Calculated properties

1. V₂Fe₃RuBeSi (No. 25), (100) surface plane, no spin: DFT (r2SCAN) surface energy 3.21 J/m²
2. CsCr₂OsO₆ (No. 149): DFT (r2SCAN) self-consistent anisotropy field in r2SCAN 172.9 T, self-consistent magnetic hardness κ in r2SCAN 20.20, self-consistent bound on the energy product in r2SCAN 9 kJ/m³, magnetisation μ0M in r2SCAN 0.21 T
3. InSi₆ (No. 65): DFT (r2SCAN) volume 21.1 Å³ per atom
4. Mn2MoTc2F15 (Cc): r2SCAN+U bulk modulus 22 GPa
5. Ge₂IrO₆ (No. 15): DFT (r2SCAN) density 6.45 g/cm³, energy above competing phases 206 meV/atom, cohesive energy 4.87 eV/atom
6. Fe₂Co (No. 164): DFT (r2SCAN) density 8.24 g/cm³, energy above competing phases 49 meV/atom, cohesive energy 4.80 eV/atom, states at Fermi level 0.35 per eV per atom
7. Co2Ni3In (Cmmm): DFT (r2SCAN) formation energy 0.04 eV per atom
8. SbF3 (Ama2): DFT (r2SCAN) shear modulus 8 GPa, Young's modulus 22 GPa
9. PtSnO (No. 131): r2SCAN+rVV10 magnetic moment 0.00 μB per atom
10. Th₅Pt₄Cd (No. 47): DFT (r2SCAN) density 13.04 g/cm³, energy above competing phases 136 meV/atom, cohesive energy 6.29 eV/atom, states at Fermi level 0.78 per eV per atom
11. GeSi₃ (No. 51): DFT (r2SCAN) density 3.14 g/cm³, energy above competing phases 6 meV/atom, cohesive energy 4.46 eV/atom
12. CrRhP (No. 189): DFT (r2SCAN) volume 13.5 Å³ per atom